DFT results

WCrNi6 [#25]
functional: DFT-PBEsol
ρ_calc: 11.05 g/cm3
average nearest-neighbor distance: 2.445 Å
unit-cell parameter a: 4.107 Å
b lattice parameter: 4.947 Å
unit cell dimension c: 4.349 Å
average nearest-neighbor distance at the 12-coordinate W site: 2.513 Å

Pd5Ag2Cu2Sn3 [#44], +1.2% strain applied along the [001] axis
functional: PET-OMat-S (machine-learned potential)
E_strain: 0.443 meV per atom
applied uniaxial stress (σ > 0 for tension): 0.716 GPa

TaNbN2 [P3m1]
functional: DFT-PBEsol
atomic volume: 12.8 A^3/atom

Ag9Cu [#12], -1% strain applied along the [001] axis
functional: PET-OMat-S (machine-learned potential)
atomic volume: 17.2 A^3/atom

Mg2In3 [#166], (11-20) plane strained biaxially by -4.5%
functional: SevenNet-0 (machine-learned potential)
E_strain: 9.240 meV per atom
average of the two in-plane principal stresses (tension taken as positive): -1.376 GPa

AlPt2Cu5 [C2/m]
functional: PET-OMat-S (machine-learned potential)
E_f: -0.31 eV per atom

Cs3PbSb3 [#8]
functional: MACE-MPA-0 (machine-learned potential)
E_f: -0.37 eV per atom

Pt7Ni [#225]
functional: DFT-PBEsol
atomic volume: 14.6 A^3/atom